HSE06 predicts that the Ti_i defect in magnesium aluminium oxide spinel (atoms exchanged with reservoirs of the pure elements) (remark: a lower state may be missing; a hybrid suits this metal reservoir poorly; not checked against measurements) has a defect formation energy of the 0 charge state for EF at the valence band edge of 8.69 eV.

r²SCAN+rVV10 with HSE06 band edges + a hydrogenic model with r²SCAN's band mass predicts that the Au_i defect in hexagonal cadmium(II) selenide (best-case growth conditions for incorporation, μ_Au = 0 eV with the elemental standard state as zero) (remark: a lower state may be missing; not checked against measurements) has a defect formation energy of the 0 charge state for EF at the valence band edge of 1.80 eV.

r²SCAN with HSE06 band edges gives the N_i defect in dizinc stannate in P4122 (best-case growth conditions for incorporation, μ_N = -1.03 eV with the elemental standard state as zero) (remark: a lower state may be missing; an unsure finite-size correction; not checked against measurements) a defect formation energy of the +3 charge state for EF at the valence band edge of 0.94 eV.

r²SCAN with HSE06 band edges + a polaron self-interaction correction predicts that the Sn_As defect in ordered In0.25Al0.75As in P-43m (ordered alloy, under the most favorable growth conditions for the defect, Δμ_Sn = 0 eV and Δμ_As = -0.78 eV relative to the elemental phases) (remark: not checked against measurements) has a defect formation energy of the 0 charge state for EF at the valence band edge of 1.75 eV.

r²SCAN with HSE06 band edges gives the Ag_Al defect in luzonite Ga0.75Al0.25As (ordered alloy, under the most favorable growth conditions for the defect, Δμ_Ag = 0 eV and Δμ_Al = -1.25 eV relative to the elemental phases) (remark: the defect may not keep this charge in a larger cell; not checked against measurements) a defect formation energy of the +2 charge state for EF at the valence band edge of 2.57 eV.

r²SCAN with HSE06 band edges gives the Cd_Ca defect in calcium difluoride in Fm-3m (optimal growth conditions for doping, Cd at -5.32 eV and Ca at -10.54 eV on a chemical-potential scale where the pure elements are 0) (remark: not checked against measurements) a defect formation energy of the 0 charge state for EF at the valence band edge of 0.02 eV, a defect formation energy of the -1 charge state for EF at the valence band edge of 7.91 eV, a defect formation energy of the -2 charge state for EF at the valence band edge of 15.67 eV and a formation energy for EF in the middle of the band gap of 0.02 eV.

r²SCAN with HSE06 band edges gives the Pd_Al defect in ordered Ga0.125Al0.875N in Cm (ordered alloy, substitution at a 2a site surrounded by 4 nitrogen atoms on average 1.90 Å away, grown to best favour this substitution, with palladium and aluminum chemical potentials of -1.05 and -2.23 eV referenced to the pure elements) (remark: not checked against measurements) a defect formation energy of the +2 charge state for EF at the valence band edge of 4.45 eV, a defect formation energy of the +1 charge state for EF at the valence band edge of 4.88 eV, a defect formation energy of the 0 charge state for EF at the valence band edge of 6.18 eV, a defect formation energy of the -1 charge state for EF at the valence band edge of 8.87 eV, a defect formation energy of the -2 charge state for EF at the valence band edge of 12.53 eV and a formation energy for EF in the middle of the band gap of 6.18 eV.

r²SCAN+rVV10 with HSE06 band edges gives the Bi_As defect in ordered In0.75Al0.25As in P-43m (ordered alloy, under the most favorable growth conditions for the defect, Δμ_Bi = 0 eV and Δμ_As = -0.64 eV relative to the elemental phases) (remark: the defect may not keep this charge in a larger cell; not checked against measurements) a defect formation energy of the +2 charge state for EF at the valence band edge of 1.46 eV.

r²SCAN with HSE06 band edges predicts that the Sn_Si defect in zircon (ZrSiO4) (optimal growth conditions for doping, Sn at -3.41 eV and Si at -7.11 eV on a chemical-potential scale where the pure elements are 0) (remark: not converged with the cell's size; an unsure finite-size correction; not checked against measurements) has a defect formation energy of the +3 charge state for EF at the valence band edge of 0.67 eV.

r²SCAN with HSE06 band edges predicts that the Mn_i defect in orthorhombic perovskite lead(II) zirconate in Pbam (best-case growth conditions for incorporation, μ_Mn = -1.7 eV with the elemental standard state as zero) (remark: a lower state may be missing; an unsure finite-size correction; not checked against measurements) has a defect formation energy of the -5 charge state for EF at the valence band edge of 22.36 eV.

r²SCAN+rVV10 with HSE06 band edges gives B on Pb's site in galena (PbS) in Fm-3m (in the growth that favours it most, with chemical potentials relative to the elements of -0.24 eV for B and -0.54 eV for Pb) (remark: not checked against measurements) a defect formation energy of the +1 charge state for EF at the valence band edge of 0.78 eV and a formation energy for EF in the middle of the band gap of 1.18 eV.

r²SCAN with HSE06 band edges predicts that interstitial K in cubic La2O3 in Ia-3 (in the growth that favours it most, with chemical potentials relative to the elements of 0 eV for K) (remark: a lower state may be missing; not checked against measurements) has a defect formation energy of the +1 charge state for EF at the valence band edge of -1.33 eV and a formation energy for EF in the middle of the band gap of 1.13 eV.